DFT results

PBEsol run on lithium bismuth chloride (LiBiCl6) in R-3, +2% uniaxial strain along [0001] finished: lattice constant a = 6.224 Å, lattice constant c = 17.49 Å, density = 3.639 g/cm³, mean distance to the nearest neighbour = 2.518 Å, shortest distance from Bi to its first shell of neighbours = 2.510 Å, longest distance from Bi to its first shell of neighbours = 2.510 Å